Computed values

r2SCAN meta-GGA gives the MgPd₄Cu₃ (1 0 1) surface [P4/mmm] (terminated by a half-occupied layer of MgCu, with 2 Pd beneath) an E_vac − E_F of 4.2 eV. r2SCAN meta-GGA gives the YSc₂Mg₆ (0001) surface [P6/mmm] (terminated by a half-occupied layer of YSc₂, with 6 Mg beneath) an E_vac − E_F of 3.0 eV. r2SCAN meta-GGA gives the 3R-calcium digermanide (0001) surface (Ge-terminated, with Ge beneath) an E_vac − E_F of 4.9 eV. r2SCAN meta-GGA gives the ZrFe₅P₃ (1 0 1) surface [Pnma] (ZrFe-terminated, with FeP beneath) an E_vac − E_F of 4.0 eV. r2SCAN+rVV10 predicts that the (101) surface of ZrSnBi [P4/nmm] (ending in Bi over Sn) has an E_vac − E_F of 4.6 eV. r2SCAN+rVV10 gives the Ba₃Ge₂N₂ (0 0 1) surface [P2₁/m] (N-terminated, with Ba beneath) an E_vac − E_F of 3.1 eV. r2SCAN meta-GGA gives the Heusler Pd₂ZrIn (1 0 0) surface (ZrIn-terminated, with 2 Pd beneath) an E_vac − E_F of 3.9 eV. r2SCAN meta-GGA gives the Y₃Ru₄Ge₁₃ (1 0 0) surface [Pm3̄n] (terminated by YGe₂ (out of Y₂Ge₅), with 2 Ge beneath) an E_vac − E_F of 3.9 eV. r2SCAN meta-GGA gives the Ir₃B₂ (0 1 3) surface [Imma] (terminated by a half-occupied layer of Ir, with B beneath) an E_vac − E_F of 5.3 eV. r2SCAN meta-GGA predicts that the Pt₂Si₃ (101̄0) surface [P6₃/mmc] (terminated by a half-occupied layer of Si, with PtSi beneath) has an E_vac − E_F of 4.9 eV. r2SCAN meta-GGA gives the (100) surface of CaPt4Au [F-43m] (ending in Au over 2 Pt) an E_vac − E_F of 5.2 eV. When Hg (solid, R-3m) is measured, the work function is 4.43 eV (polycrystal, 173 K). r2SCAN meta-GGA gives the mercury (101̄0) surface [P6/mmm] (Hg-terminated, with Hg beneath) an E_vac − E_F of 4.3 eV.